DFT results

crystal & functional & remark & Δ_rE for separately adsorbed species [eV] \\
\hline
AlH(CH3)I(ads) → AlH(CH3)(ads) + I(ads) on Al-terminated γ-TiAl(110) & rev-vdW-DF2 & this method puts whole depositions too far uphill & 0.04 \\